hybrid DFT (HSE06) gives the calcium–fluorine complex (Ca_Y–F_O) in C-type Y₂O₃ (charge -1, spin 1/2, on the Y site with 6 O at a mean 2.28 Å, about C1 symmetry, nucleus: Y with 6 O at 2.24 to 2.38 Å, 3.82 Å from the atom with the most spin) (remark: hardly checked against measurements for such a metal; the orbital term is left out, and may be large; the isotropic part lacks core polarization) a ⁸⁹Y Fermi contact coupling a_iso of -24.0 MHz and a ⁸⁹Y dipolar hyperfine coupling constant T (A∥ = A_iso + 2T) of -2.76 MHz. r2SCAN on HSE06 geometries gives Si on Al's site next to Y on Al's site in α-Al2O3 (R-3c) (charge 0, spin 1/2, about C3 symmetry, nucleus: Y with 6 O at 2.14 to 2.17 Å, part of the defect, 2.78 Å from the atom with the most spin) (remark: this charge is never the stable one; the isotropic part lacks core polarization) a ⁸⁹Y Fermi contact coupling a_iso of -2.85 MHz and a ⁸⁹Y dipolar hyperfine coupling constant T (A∥ = A_iso + 2T) of -1.53 MHz. r2SCAN on HSE06 geometries gives the indium–yttrium complex (In_Hf–Y_Hf) in monoclinic HfO₂ (charge -1, spin 1/2, about C1 symmetry, nucleus: Y with 7 O at 2.17 to 2.34 Å, part of the defect, 4.3 Å from the atom with the most spin) (remark: this charge is never the stable one; the isotropic part lacks core polarization) a ⁸⁹Y Fermi contact coupling a_iso of -1.97 MHz and a ⁸⁹Y dipolar hyperfine coupling constant T (A∥ = A_iso + 2T) of -0.71 MHz. PBEsol on HSE06 geometries gives the fluorine–yttrium complex (F_O–Y_Zr) in baddeleyite (ZrO₂) (charge +1, spin 1/2, on the O site with 3 Zr at a mean 2.09 Å, about C1 symmetry, nucleus: Y with 6 O at 2.17 to 2.40 Å and 1 F at 2.23 Å, part of the defect, 2.4 Å from the atom with the most spin) (remark: the isotropic part lacks core polarization) a ⁸⁹Y Fermi contact coupling a_iso of 1.54 MHz and a ⁸⁹Y dipolar hyperfine coupling constant T (A∥ = A_iso + 2T) of -0.36 MHz. hybrid DFT (HSE06) gives Y on Zr's site next to a vacancy of O in HfZrO4 (Pc) (polar orthorhombic phase, Hf and Zr in alternate (001) planes, charge 0, spin 1/2, on the O site with 1 Hf and 2 Zr at a mean 2.11 Å, about C1 symmetry, nucleus: Y with 7 O at 2.20 to 3.00 Å, part of the defect, 3.82 Å from the atom with the most spin) (remark: the isotropic part lacks core polarization) a ⁸⁹Y Fermi contact coupling a_iso of -71.1 MHz and a ⁸⁹Y dipolar hyperfine coupling constant T (A∥ = A_iso + 2T) of -6.10 MHz.